Relaxed structures from a DFT study of these cases:
- Mg on Ga's site with added H near the interface of SiO2 on the polar faces of GaN
- Mg on Ga's site near the interface of SiO2 on the polar faces of GaN

They can include metastable forms and reference structures, such as a clean host or a free molecule. Learned potentials proposed many of the starting structures, and made any amorphous part.

A periodic cell (Ga78H7MgN75O73Si33), relaxed in r2SCAN:
267
Lattice="11.4786 0 0 -0.4415 11.4701 0 0.483 -0.349 25.1699" pbc="T T T"
N 2.298 8.852 0.426
N 8.455 7.206 0.502
N 4.59 11.114 0.596
N 9.376 4.183 0.688
N 6.245 4.882 0.737
N 3.217 5.734 0.706
N 0.111 6.482 0.703
N 5.406 8.013 0.678
N 1.882 0.462 0.84
N 1.001 3.468 0.837
N 10.705 9.566 0.818
N 7.717 10.357 0.836
N 10.309 1.191 0.898
N 7.194 1.925 0.887
N 4.104 2.721 0.954
Ga 1.872 7.066 1.25
Ga 10.249 7.738 1.246
Ga 4.067 9.349 1.211
Ga 3.713 0.882 1.343
Ga 8.012 5.435 1.253
Ga 7.194 8.551 1.317
Ga 1.024 10.091 1.313
Ga 6.753 0.114 1.38
Ga 8.971 2.433 1.43
Ga 2.755 3.993 1.419
Ga 11.116 4.742 1.352
Ga 4.992 6.204 1.361
Ga 0.558 1.704 1.494
Ga 5.874 3.183 1.51
Ga 9.45 10.891 1.488
N 8.058 5.497 3.24
N 1.887 7.05 3.231
N 10.246 7.778 3.234
N 4.085 9.317 3.211
N 6.745 0.12 3.338
N 3.671 0.888 3.325
N 11.139 4.724 3.31
N 4.979 6.254 3.306
N 7.185 8.538 3.269
N 1.016 10.07 3.275
N 0.575 1.675 3.414
N 8.943 2.438 3.383
N 5.86 3.184 3.424
N 2.755 3.969 3.352
N 9.412 10.846 3.41
Ga 6.318 4.987 3.947
Ga 3.194 5.765 3.914
Ga 0.112 6.524 3.896
Ga 8.502 7.263 3.926
Ga 5.41 8.055 3.913
Ga 2.343 8.814 3.926
Ga 10.737 9.542 3.943
Ga 1.905 0.375 3.962
Ga 10.28 1.17 4.02
Ga 7.183 1.897 4.006
Ga 4.075 2.676 3.993
Ga 0.989 3.472 3.988
Ga 9.369 4.241 3.957
Ga 7.63 10.317 3.966
Ga 4.538 11.077 3.957
N 1.89 0.377 5.918
N 7.164 1.912 5.946
N 4.07 2.689 5.947
N 0.983 3.456 5.92
N 9.363 4.245 5.91
N 6.316 4.981 5.896
N 3.2 5.745 5.859
N 0.122 6.519 5.87
N 8.506 7.274 5.885
N 5.425 8.038 5.888
N 2.347 8.82 5.887
N 10.743 9.558 5.896
N 7.629 10.327 5.916
N 4.541 11.084 5.919
N 10.276 1.164 5.965
Ga 4.975 6.229 6.439
Ga 8.93 2.452 6.536
Ga 2.734 3.981 6.544
Ga 11.14 4.731 6.527
Ga 1.9 7.033 6.499
Ga 10.268 7.791 6.532
Ga 9.408 10.819 6.544
Ga 6.749 0.122 6.572
Ga 3.648 0.884 6.556
Ga 0.585 1.665 6.562
Ga 5.85 3.211 6.55
Ga 8.052 5.517 6.579
Ga 7.197 8.549 6.582
Ga 4.11 9.306 6.589
Ga 1.014 10.073 6.576
N 4.876 6.222 8.435
N 1.937 7.032 8.435
H 4.48 7.169 8.374
N 6.754 0.146 8.533
N 3.64 0.902 8.51
N 0.595 1.66 8.52
N 8.905 2.463 8.466
N 5.824 3.271 8.506
N 2.68 3.969 8.489
N 11.127 4.716 8.474
N 10.291 7.798 8.486
N 7.311 8.597 8.502
N 4.11 9.303 8.54
N 9.453 10.833 8.493
N 8.013 5.534 8.551
N 1.016 10.087 8.554
Ga 10.259 1.184 9.02
Ga 0.161 6.522 9.002
Ga 7.146 1.958 9.134
Ga 4.037 2.72 9.069
Ga 9.355 4.231 9.127
Ga 4.528 11.105 9.129
Ga 1.901 0.392 9.226
Ga 0.942 3.44 9.191
Ga 3.117 5.691 9.211
Ga 8.537 7.314 9.195
Ga 2.349 8.8 9.155
Ga 10.749 9.55 9.204
Ga 7.7 10.356 9.164
Ga 6.275 5.007 9.26
Mg 5.616 8.18 9.413
N 10.22 1.193 10.898
N 0.223 6.524 10.869
N 3.975 2.769 10.954
N 7.112 1.967 11.085
N 9.343 4.219 11.065
N 3.225 5.763 11.119
N 2.37 8.801 11.106
N 7.733 10.37 11.125
N 4.523 11.15 11.122
N 0.887 3.432 11.214
N 8.505 7.287 11.187
N 1.919 0.412 11.286
N 6.202 4.983 11.25
N 10.785 9.496 11.252
N 5.477 8.08 11.452
Ga 11.095 4.848 11.607
Ga 4.114 9.348 11.585
Ga 6.79 0.162 11.705
Ga 3.74 1.051 11.736
Ga 0.421 1.574 11.715
Ga 8.911 2.427 11.667
Ga 5.708 3.131 11.73
Ga 10.348 7.604 11.673
Ga 9.527 10.914 11.685
Ga 2.702 3.997 11.815
Ga 8.014 5.469 11.772
Ga 1.887 7.007 11.797
Ga 1.09 10.038 11.919
Ga 4.906 6.287 12.023
Ga 7.281 8.633 11.971
O 10.628 6.045 13.06
O 10.954 0.345 13.193
O 4.884 2.064 13.211
H 2.695 3.938 13.339
H 1.68 6.923 13.306
O 6.659 -0.167 13.45
O 8.949 2.031 13.437
O 8.177 5.318 13.563
O 7.508 8.977 13.747
O 1.482 9.78 13.666
O 4.788 6.27 13.848
Si 9.599 5.594 14.249
Si 9.829 0.967 14.264
Si 7.101 10.39 14.437
Si 4.964 2.446 14.815
O 8.499 11.186 14.796
O 6.078 3.643 14.877
O 3.202 8.09 14.878
Si 2.403 9.499 14.943
O 10.133 4.273 14.988
O 3.556 10.654 14.962
Si 3.926 6.668 15.153
O 3.517 2.952 15.331
O 9.621 6.85 15.272
O 2.778 5.522 15.39
O 10.599 1.709 15.474
O 5.426 1.218 15.748
O 0.981 3.525 15.709
O 6.113 10.265 15.731
Si 10.894 3.231 15.955
Si 2.492 4.037 15.961
O 7.372 5.857 16.034
Si 4.742 11.097 15.984
Si 6.784 4.328 16.168
O 1.554 9.547 16.306
Si 8.523 6.96 16.441
O 4.78 6.807 16.566
O 7.908 3.31 16.717
O 8.19 8.536 16.67
O 10.513 9.874 16.856
O 5.624 4.456 17.3
O 10.352 3.365 17.494
O 2.646 4.078 17.547
Si 0.506 9.588 17.509
Si 9.034 9.661 17.495
O 4.227 10.818 17.491
O 8.129 10.988 17.689
Si 5.273 5.943 17.87
O 9.122 6.475 17.866
Si 8.82 3.215 18.063
O 0.526 8.163 18.302
O 0.926 10.79 18.532
O 6.607 6.441 18.695
O 8.572 1.831 18.842
Si 2.755 4.861 18.939
O 4.07 5.816 18.936
Si 4.881 -0.171 19.023
Si 8.017 0.323 19
O 9.387 9.201 19.015
O 6.426 0.273 19.144
O 8.357 4.375 19.107
Si 8.142 5.984 19.065
O 1.464 5.8 19.199
O 3.999 1.169 19.283
Si 0.999 7.299 19.593
O 2.906 3.666 19.995
O 4.03 10.052 20.003
Si 1.203 -0.137 20.059
O 2.277 8.048 20.238
O 1.65 1.403 20.279
Si 3.129 2.102 20.296
O 8.154 11.082 20.346
Si 9.441 10.11 20.364
O 8.606 6.641 20.457
O 10.702 11.111 20.479
O 11.243 7.134 20.652
Si 2.877 9.379 20.939
O 1.687 10.467 21.058
Si 9.783 7.371 21.299
O 9.499 8.958 21.483
O 3.961 2.183 21.676
O 5.358 0.028 22.322
O 3.252 8.934 22.464
Si 4.838 1.462 22.802
O 9.671 6.752 22.82
O 5.736 8.95 23.394
O 4.922 4.462 23.495
O 11.063 4.579 23.526
O 2.327 5.033 23.549
O 1.128 7.638 23.492
O 6.05 2.226 23.573
O 9.778 2.219 23.604
O 8.364 4.406 23.619
O 6.977 6.555 23.645
O 1.123 1.185 23.72
O 7.79 -0.252 23.793
O 4.278 6.902 23.788
O 8.32 8.632 23.82
Si 2.289 8.697 23.769
O 9.915 10.646 23.817
Ga 5.603 10.689 23.771
O 3.704 1.011 23.944
Ga 0.761 5.89 23.911
Si 8.531 7.047 23.932
O 1.631 10.191 23.865
Si 9.792 3.758 24.032
Ga 6.605 3.996 23.956
Ga 10.857 0.888 24.094
Si 3.777 5.374 24.077
Si 5.737 7.551 24.076
Si 2.31 0.269 24.249
Si 8.447 10.165 24.235
H 7.648 1.542 25.03
H 1.49 3.063 24.983
H 11.134 9.34 24.971
H 4.669 2.393 25.109

A periodic cell (Ga78H7MgN75O73Si33), relaxed in r2SCAN:
267
Lattice="11.4786 0 0 -0.4415 11.4701 0 0.483 -0.349 25.1699" pbc="T T T"
N 2.296 8.862 0.425
N 8.455 7.215 0.503
N 4.589 11.127 0.594
N 9.377 4.193 0.69
N 6.244 4.893 0.74
N 3.217 5.745 0.71
N 0.11 6.492 0.705
N 5.406 8.023 0.679
N 1.882 0.474 0.839
N 1.003 3.48 0.84
N 10.704 9.575 0.816
N 7.717 10.368 0.833
N 10.309 1.201 0.897
N 7.193 1.937 0.888
N 4.104 2.735 0.957
Ga 10.249 7.748 1.247
Ga 4.065 9.361 1.206
Ga 3.712 0.895 1.342
Ga 8.011 5.444 1.256
Ga 1.871 7.075 1.252
Ga 7.196 8.562 1.314
Ga 1.022 10.102 1.311
Ga 6.753 0.125 1.377
Ga 8.972 2.443 1.43
Ga 2.756 4.006 1.426
Ga 11.116 4.751 1.354
Ga 4.992 6.215 1.364
Ga 0.558 1.715 1.495
Ga 5.874 3.195 1.515
Ga 9.45 10.901 1.485
N 8.057 5.504 3.244
N 1.885 7.059 3.233
N 10.244 7.786 3.235
N 4.079 9.333 3.205
N 6.744 0.13 3.335
N 3.669 0.905 3.324
N 11.139 4.733 3.313
N 4.979 6.269 3.311
N 7.187 8.548 3.265
N 1.012 10.083 3.272
N 0.575 1.688 3.414
N 8.944 2.447 3.383
N 5.86 3.197 3.429
N 2.757 3.985 3.36
N 9.412 10.856 3.407
Ga 3.196 5.781 3.922
Ga 0.11 6.533 3.898
Ga 8.501 7.27 3.927
Ga 5.409 8.077 3.897
Ga 2.337 8.827 3.92
Ga 10.734 9.551 3.941
Ga 1.905 0.387 3.961
Ga 10.281 1.178 4.02
Ga 7.185 1.906 4.004
Ga 4.075 2.69 3.999
Ga 0.99 3.483 3.991
Ga 9.369 4.248 3.959
Ga 6.318 5 3.956
Ga 7.63 10.327 3.963
Ga 4.535 11.094 3.953
N 1.889 0.388 5.916
N 7.169 1.919 5.943
N 0.989 3.467 5.925
N 9.363 4.248 5.913
N 6.303 5.007 5.909
N 3.212 5.771 5.873
N 0.119 6.525 5.872
N 8.502 7.276 5.885
N 5.426 8.092 5.874
N 2.335 8.833 5.878
N 10.737 9.562 5.893
N 7.63 10.335 5.911
N 4.535 11.106 5.911
N 10.28 1.169 5.966
N 4.072 2.707 5.955
Ga 4.984 6.319 6.421
Ga 8.934 2.454 6.54
Ga 11.14 4.737 6.53
Ga 1.894 7.049 6.499
Ga 10.262 7.795 6.534
Ga 9.405 10.824 6.546
Ga 6.746 0.126 6.567
Ga 3.645 0.901 6.559
Ga 0.586 1.674 6.565
Ga 5.861 3.216 6.551
Ga 2.735 4 6.553
Ga 8.05 5.517 6.588
Ga 7.204 8.56 6.58
Ga 4.088 9.335 6.583
Ga 1.004 10.086 6.572
H 4.713 5.09 8.121
N 4.923 6.039 8.445
N 1.905 7.055 8.432
N 6.75 0.12 8.522
N 3.634 0.909 8.511
N 0.594 1.664 8.521
N 8.912 2.448 8.468
N 5.846 3.223 8.515
N 2.705 4.01 8.508
N 11.141 4.711 8.476
N 10.267 7.795 8.487
N 7.241 8.543 8.504
N 4.066 9.328 8.518
N 0.988 10.099 8.547
N 9.422 10.813 8.493
N 8.05 5.505 8.561
Ga 10.257 1.162 9.02
Ga 0.138 6.523 9.007
Ga 7.16 1.914 9.136
Ga 4.041 2.715 9.086
Ga 9.385 4.207 9.137
Ga 2.322 8.818 9.14
Ga 4.524 11.099 9.119
Ga 1.896 0.393 9.226
Ga 0.961 3.442 9.194
Ga 8.512 7.301 9.2
Mg 5.44 7.968 9.209
Ga 10.731 9.546 9.205
Ga 7.66 10.303 9.158
Ga 6.376 4.919 9.332
Ga 3.082 5.776 9.252
N 10.222 1.173 10.897
N 0.223 6.513 10.873
N 3.983 2.755 10.969
N 7.12 1.941 11.085
N 9.353 4.197 11.076
N 3.216 5.763 11.146
N 2.363 8.792 11.091
N 7.73 10.346 11.114
N 4.526 11.133 11.11
N 0.894 3.418 11.217
N 8.507 7.261 11.187
N 1.92 0.401 11.284
N 6.225 4.942 11.296
N 5.472 8.023 11.333
N 10.785 9.483 11.252
Ga 4.133 9.311 11.499
Ga 11.104 4.835 11.615
Ga 6.791 0.135 11.697
Ga 3.742 1.027 11.734
Ga 0.421 1.558 11.718
Ga 8.915 2.404 11.673
Ga 10.344 7.594 11.673
Ga 9.521 10.894 11.681
Ga 5.718 3.096 11.758
Ga 2.707 3.983 11.822
Ga 8.034 5.45 11.802
Ga 1.878 7.013 11.815
Ga 7.249 8.603 11.914
Ga 1.093 10.028 11.919
Ga 4.916 6.273 12.016
O 10.637 6.03 13.066
O 10.963 0.332 13.19
O 4.892 2.044 13.223
H 2.706 3.928 13.346
H 1.657 6.945 13.321
O 6.663 -0.163 13.446
O 8.952 2.008 13.443
O 8.195 5.294 13.588
O 7.455 8.947 13.702
O 1.483 9.772 13.665
O 4.798 6.283 13.841
Si 9.832 0.938 14.263
Si 9.621 5.575 14.264
Si 7.092 10.362 14.412
Si 4.977 2.429 14.825
O 8.508 11.137 14.768
O 6.085 3.633 14.881
O 3.196 8.079 14.891
Si 2.405 9.492 14.942
O 10.159 4.252 14.991
O 3.559 10.647 14.965
Si 3.93 6.659 15.15
O 3.531 2.932 15.343
O 9.64 6.831 15.286
O 2.788 5.501 15.372
O 10.593 1.679 15.481
O 0.996 3.486 15.709
O 6.115 10.242 15.717
O 5.443 1.202 15.755
Si 10.906 3.2 15.958
Si 2.501 4.02 15.957
O 7.378 5.852 16.041
Si 4.751 11.08 15.983
Si 6.793 4.321 16.17
O 1.552 9.547 16.304
Si 8.531 6.952 16.445
O 4.782 6.79 16.564
O 7.922 3.306 16.716
O 8.198 8.529 16.66
O 10.514 9.877 16.856
O 5.634 4.444 17.305
O 10.365 3.345 17.496
O 2.647 4.085 17.542
Si 0.507 9.589 17.507
Si 9.034 9.657 17.489
O 4.24 10.802 17.492
O 8.123 10.982 17.685
Si 5.279 5.932 17.871
O 9.127 6.474 17.873
Si 8.831 3.206 18.064
O 0.527 8.166 18.305
O 0.929 10.792 18.528
O 6.612 6.431 18.698
O 8.576 1.823 18.841
Si 2.757 4.86 18.936
O 4.076 5.809 18.938
Si 4.883 -0.176 19.021
Si 8.017 0.318 18.998
O 9.383 9.196 19.011
O 6.426 0.275 19.147
O 8.37 4.368 19.107
Si 8.147 5.976 19.069
O 1.466 5.801 19.199
O 3.997 1.163 19.277
Si 1.001 7.299 19.593
O 2.903 3.661 19.988
O 4.033 10.05 20.006
Si 1.203 -0.14 20.056
O 2.28 8.045 20.24
O 1.65 1.4 20.281
Si 3.13 2.098 20.291
O 8.153 11.076 20.343
Si 9.44 10.106 20.359
O 8.609 6.632 20.463
O 10.701 11.107 20.473
O 11.245 7.132 20.653
Si 2.877 9.377 20.939
O 1.685 10.463 21.055
Si 9.785 7.369 21.3
O 9.5 8.956 21.48
O 3.966 2.187 21.668
O 5.354 0.034 22.324
O 3.251 8.936 22.465
Si 4.839 1.471 22.801
O 9.674 6.757 22.823
O 5.736 8.959 23.396
O 4.918 4.464 23.502
O 11.065 4.586 23.528
O 1.123 7.65 23.495
O 6.053 2.234 23.569
O 9.776 2.228 23.606
O 8.364 4.416 23.623
O 2.326 5.045 23.553
O 6.978 6.563 23.646
O 1.122 1.196 23.719
O 7.79 -0.244 23.79
O 4.281 6.908 23.79
O 8.323 8.639 23.82
Si 2.287 8.707 23.769
Ga 5.604 10.698 23.771
O 9.915 10.655 23.814
O 3.703 1.03 23.944
Ga 0.758 5.901 23.913
Si 8.533 7.054 23.933
O 1.635 10.204 23.863
Si 9.792 3.767 24.035
Ga 6.605 4.004 23.958
Ga 10.857 0.897 24.092
Si 3.776 5.382 24.081
Si 5.738 7.559 24.077
Si 2.31 0.282 24.248
Si 8.448 10.174 24.232
H 7.647 1.556 25.031
H 1.494 3.076 24.986
H 11.132 9.347 24.969
H 4.666 2.41 25.111

A periodic cell (Ga78H7MgN75O73Si33, charge +1, net moment 1 μB), relaxed in r2SCAN:
267
Lattice="11.4786 0 0 -0.4415 11.4701 0 0.483 -0.349 25.1699" pbc="T T T"
N 2.294 8.862 0.422
N 8.452 7.216 0.502
N 4.588 11.127 0.595
N 9.374 4.194 0.69
N 6.242 4.896 0.738
N 3.217 5.746 0.709
N 0.108 6.492 0.701
N 5.403 8.024 0.676
N 1.881 0.473 0.838
N 1.001 3.48 0.841
N 10.701 9.574 0.817
N 7.715 10.369 0.835
N 10.308 1.201 0.896
N 7.191 1.939 0.887
N 4.099 2.734 0.95
Ga 1.868 7.076 1.246
Ga 10.246 7.747 1.242
Ga 4.062 9.361 1.201
Ga 3.709 0.894 1.339
Ga 8.011 5.446 1.254
Ga 7.194 8.563 1.31
Ga 1.019 10.102 1.307
Ga 6.753 0.126 1.375
Ga 8.972 2.444 1.426
Ga 2.752 4.007 1.423
Ga 11.114 4.753 1.35
Ga 4.99 6.219 1.362
Ga 0.556 1.715 1.491
Ga 5.87 3.196 1.508
Ga 9.449 10.902 1.483
N 8.055 5.504 3.244
N 1.883 7.059 3.232
N 10.242 7.786 3.234
N 4.077 9.334 3.204
N 6.742 0.131 3.335
N 3.668 0.905 3.322
N 11.138 4.734 3.313
N 4.977 6.27 3.311
N 7.185 8.549 3.264
N 1.011 10.083 3.271
N 0.574 1.688 3.414
N 8.943 2.447 3.382
N 5.858 3.197 3.425
N 2.756 3.985 3.359
N 9.411 10.857 3.408
Ga 3.194 5.781 3.919
Ga 0.108 6.533 3.893
Ga 8.499 7.27 3.924
Ga 5.407 8.078 3.893
Ga 2.336 8.827 3.917
Ga 10.733 9.55 3.937
Ga 4.533 11.094 3.949
Ga 1.903 0.387 3.958
Ga 10.28 1.179 4.017
Ga 7.183 1.907 4
Ga 4.074 2.69 3.996
Ga 0.988 3.483 3.988
Ga 9.368 4.248 3.956
Ga 6.316 5 3.953
Ga 7.629 10.327 3.959
N 1.887 0.389 5.915
N 7.166 1.92 5.941
N 0.987 3.469 5.925
N 9.361 4.249 5.913
N 6.3 5.008 5.908
N 3.209 5.773 5.874
N 0.117 6.527 5.872
N 8.499 7.277 5.886
N 5.423 8.094 5.875
N 2.332 8.834 5.878
N 10.735 9.563 5.894
N 7.628 10.336 5.91
N 4.533 11.107 5.91
N 10.278 1.17 5.965
N 4.069 2.709 5.955
Ga 4.981 6.32 6.42
Ga 8.931 2.455 6.537
Ga 5.857 3.217 6.55
Ga 11.137 4.739 6.528
Ga 1.891 7.052 6.498
Ga 10.259 7.798 6.532
Ga 9.402 10.826 6.544
Ga 6.743 0.128 6.564
Ga 3.642 0.903 6.558
Ga 0.583 1.676 6.564
Ga 2.732 4.002 6.553
Ga 8.047 5.517 6.587
Ga 7.2 8.563 6.578
Ga 4.084 9.338 6.581
Ga 1.001 10.089 6.572
H 4.707 5.091 8.12
N 4.921 6.038 8.446
N 1.902 7.056 8.433
N 6.75 0.119 8.521
N 3.632 0.909 8.511
N 0.594 1.665 8.521
N 8.911 2.448 8.467
N 5.845 3.222 8.514
N 2.703 4.01 8.509
N 11.14 4.711 8.476
N 10.263 7.796 8.487
N 7.24 8.543 8.502
N 4.066 9.33 8.517
N 0.989 10.099 8.549
N 9.424 10.812 8.493
N 8.047 5.505 8.561
Ga 10.258 1.162 9.022
Ga 0.136 6.521 9.009
Ga 7.159 1.914 9.137
Ga 4.041 2.714 9.089
Ga 9.383 4.206 9.139
Ga 2.322 8.817 9.145
Ga 4.524 11.1 9.124
Ga 1.897 0.394 9.232
Ga 0.96 3.44 9.199
Ga 8.51 7.297 9.204
Mg 5.437 7.965 9.214
Ga 10.732 9.544 9.211
Ga 7.661 10.303 9.161
Ga 6.372 4.916 9.334
Ga 3.08 5.774 9.255
N 10.22 1.175 10.897
N 0.223 6.515 10.874
N 3.98 2.758 10.97
N 7.117 1.942 11.085
N 9.352 4.198 11.076
N 3.215 5.763 11.148
N 2.364 8.791 11.094
N 7.729 10.345 11.115
N 4.522 11.136 11.111
N 0.89 3.42 11.221
N 8.506 7.261 11.185
N 1.918 0.403 11.286
N 6.222 4.941 11.296
N 5.469 8.024 11.334
N 10.783 9.481 11.253
Ga 4.132 9.316 11.514
Ga 11.1 4.839 11.623
Ga 6.786 0.138 11.701
Ga 3.741 1.031 11.749
Ga 0.416 1.557 11.73
Ga 8.911 2.406 11.678
Ga 10.341 7.594 11.688
Ga 9.518 10.897 11.689
Ga 5.714 3.097 11.768
Ga 2.703 3.983 11.829
Ga 8.028 5.452 11.807
Ga 1.876 7.017 11.82
Ga 7.244 8.603 11.92
Ga 1.089 10.033 11.925
Ga 4.914 6.276 12.027
O 10.627 6.045 13.063
O 10.96 0.334 13.189
O 4.888 2.037 13.222
H 1.652 6.931 13.326
O 6.658 -0.183 13.443
O 8.942 1.998 13.441
H 2.703 3.928 13.351
O 8.193 5.293 13.587
O 7.454 8.94 13.703
O 1.477 9.768 13.665
O 4.799 6.284 13.845
Si 9.827 0.936 14.269
Si 9.617 5.578 14.269
Si 7.09 10.353 14.421
Si 4.973 2.427 14.83
O 8.506 11.131 14.763
O 6.081 3.63 14.876
O 3.186 8.073 14.876
Si 2.399 9.488 14.945
O 10.166 4.247 14.972
O 3.555 10.64 14.961
Si 3.925 6.657 15.153
O 3.526 2.928 15.341
O 9.637 6.83 15.29
O 2.787 5.496 15.364
O 10.588 1.68 15.48
O 0.994 3.483 15.705
O 6.109 10.236 15.719
O 5.442 1.195 15.751
Si 10.905 3.202 15.957
Si 2.498 4.018 15.959
O 7.373 5.852 16.035
Si 4.743 11.075 15.985
Si 6.787 4.322 16.169
O 1.546 9.543 16.302
Si 8.524 6.952 16.448
O 4.775 6.795 16.564
O 7.916 3.308 16.712
O 8.191 8.53 16.655
O 10.506 9.875 16.853
O 5.624 4.448 17.297
O 10.359 3.354 17.489
O 2.641 4.088 17.544
Si 0.498 9.586 17.506
Si 9.026 9.656 17.489
O 4.229 10.8 17.491
O 8.115 10.981 17.68
Si 5.273 5.935 17.871
O 9.12 6.476 17.875
Si 8.826 3.208 18.061
O 0.52 8.165 18.303
O 0.92 10.789 18.527
O 6.606 6.431 18.696
O 8.576 1.823 18.835
Si 2.751 4.866 18.937
O 4.071 5.813 18.938
Si 4.875 -0.168 19.018
Si 8.009 0.321 18.992
O 9.374 9.194 19.01
O 6.417 0.285 19.139
O 8.362 4.367 19.105
Si 8.141 5.975 19.071
O 1.461 5.805 19.202
O 3.986 1.169 19.271
Si 0.994 7.303 19.594
O 2.897 3.667 19.99
O 4.027 10.065 20.014
Si 1.189 -0.137 20.051
O 2.27 8.054 20.245
O 1.63 1.407 20.265
Si 3.109 2.101 20.277
O 8.14 11.076 20.339
Si 9.427 10.105 20.357
O 8.602 6.628 20.467
O 10.69 11.104 20.474
O 11.239 7.138 20.655
Si 2.866 9.389 20.936
O 1.678 10.479 21.058
Si 9.777 7.372 21.297
O 9.483 8.957 21.481
O 3.932 2.173 21.667
O 5.403 0.058 22.313
O 3.247 8.96 22.47
Si 4.822 1.474 22.788
O 9.675 6.761 22.826
O 5.726 8.961 23.394
O 4.919 4.463 23.497
O 11.067 4.578 23.527
O 1.127 7.641 23.487
O 9.766 2.223 23.614
O 6.027 2.255 23.559
O 8.369 4.42 23.618
O 2.323 5.033 23.557
O 6.975 6.559 23.646
O 1.124 1.202 23.724
O 7.786 -0.239 23.798
O 4.281 6.902 23.781
O 8.307 8.639 23.824
Si 2.278 8.708 23.765
Ga 5.603 10.696 23.78
O 9.914 10.654 23.817
O 3.712 0.984 23.932
Ga 0.756 5.896 23.904
Si 8.531 7.055 23.93
O 1.604 10.195 23.872
Si 9.793 3.765 24.033
Ga 6.613 4.035 23.955
Ga 10.857 0.896 24.087
Si 3.771 5.381 24.081
Si 5.735 7.559 24.072
Si 2.301 0.272 24.246
Si 8.446 10.175 24.231
H 7.656 1.554 25.031
H 1.49 3.077 24.986
H 11.13 9.348 24.97
H 4.662 2.411 25.105
